Calculations on Nb₂BAs in P6₃/mmc with HISS (remark: without LO-TO splitting) yield a top optical phonon of 643 cm-1.
Calculations on ZnBe₃Se₄ in P-43m (at 12 GPa) with TASK yield a theoretical smallest direct gap of 3.686 eV.
With DFT-PBEsol, we obtain for GaAlAsBi in P3m1 a volume of 27.0 Å³/atom.
With PBEsol+SOC, we obtain for RhLi₃O₄ in Cmmm (biaxial ε_∥ = -2%, (010) plane) a largest spin moment on one atom of 0.910 μB and a largest orbital moment on one atom, in size of 0.021 μB.
With DFT-HSE06, we obtain for GaIn₃P₃As in Cm a theoretical band gap of 1.13 eV.
Calculations on PbCdLi₂O₄ in I-42m with DFT-HSE06 yield a theoretical smallest direct gap of 2.200 eV.
With DFT-r2SCAN, we obtain for BaSr7Si16 in Pm (remark: doubtful) a static permittivity of 18.6.
Calculations on Zr₂TiS₂Se₄ in C2/m with rVV10 yield a lowest optical phonon at the zone centre (negative if imaginary) of -77.47 cm⁻¹.
With DFT-PBEsol, we obtain for CdPbF6 in R-3 (remark: without LO-TO splitting) a top optical phonon of 521 cm-1.
Calculations on AlGaSb2O8 in P2 (-1% biaxial strain in the (001) plane) with r2SCAN-L yield a theoretical smallest direct gap of 2.303 eV.
Calculations on post-aragonite SrCO3 in Pmmn with DFT-HSE06 yield a density of 4.124 g/cm³, a mean distance to the nearest neighbour of 1.550 Å, a lattice constant a of 5.128 Å, a lattice constant b of 5.203 Å, a lattice constant c of 4.456 Å and a shortest distance from Sr to another atom of 2.614 Å. Experimentally, SrCO3 (Pnma) has a density of 3.7 g/cm³ (288 to 298 K).
Calculations on MgLa2GeO6 in R-3 (at 10 GPa) with evGW0@r2SCAN yield a theoretical band gap of 7.36 eV.
With DFT-HSE06, we obtain for Al₄Cu₄Mo₃V in I4mm (at 4 GPa) a volume of 13.6 Å³/atom.
With MACE-MPA-0 (machine-learned potential), we obtain for Sn6S2Se3Te in P2/m a shear modulus (Hill average) of 19.69 GPa, a Young's modulus (Hill average) of 51.92 GPa, a Poisson's ratio (Hill average) of 0.319, a longitudinal speed of sound in a polycrystal of 3.598 km/s, a transverse speed of sound in a polycrystal of 1.856 km/s and an elastic Debye temperature of 204.7 K.
With DFT-r2SCAN, we obtain for SnCuRhTi in F-43m a lattice constant a of 6.268 Å, a density of 8.984 g/cm³ and a mean distance to the nearest neighbour of 2.714 Å.
Calculations on SrCd2Sn2 in I4/mmm (on the lattice of SrCd2Ge2) with DFT-r2SCAN yield a resistivity times mean free path, ρλ (along c) of 17.86 10⁻¹⁶ Ω m².
With DFT-PBEsol, we obtain for Ti₂ZrHfSi₂ in Cm a volume of 16.9 Å³/atom.
Calculations on Ge₂Si in I-4m2 (shear strain of +1.5% between the [001] and [110] directions) with GFN1-xTB (tight binding) yield a theoretical smallest direct gap of 0.380 eV.
With RS-DDH, we obtain for cubic perovskite strontium metasilicate (-1.6% strain applied along the [110] axis) a theoretical smallest direct gap of 6.179 eV.
With DFT-HSE06, we obtain for IGZO in R3m (biaxial ε_∥ = -1%, (0001) plane) a theoretical band gap of 2.97 eV. In the lab, unstrained InGaZnO4 (R-3m) shows a band gap of 3.5 eV (single crystal).
Calculations on AlBAs₂ in P-4m2 (biaxial ε_∥ = +0.5%, (001) plane) with TM yield a theoretical band gap of 0.69 eV.
Calculations on AgIrTi₂ in P4/mmm with DFT-PBEsol yield an energy of formation of -0.36 eV/atom.
Calculations on Ru₂LaSi₂N in I4/mmm with DFT (LDA) yield a density of states within about 0.2 eV of the Fermi level of 0.290 states/eV per atom.
With DFT-HSE06, we obtain for SnAg₂Cu₂Sb in P4mm a density of states within about 0.2 eV of the Fermi level of 0.257 states/eV per atom.